Simulation summary

HSE run on baddeleyite-type HfO2, F dopant on an O site paired with a Sc dopant on a Hf site, charge +1, spin 1/2, on the O site with 3 Hf at a mean 2.08 Å, about C1 symmetry, nucleus: Hf with 7 O at 2.04 to 2.23 Å, 2.23 Å from the atom with the most spin (remark: the isotropic part lacks core polarization) finished: isotropic ¹⁷⁷Hf hyperfine coupling a = -14.5 MHz, axial ¹⁷⁷Hf hyperfine coupling b (A∥ = a + 2b) = -0.64 MHz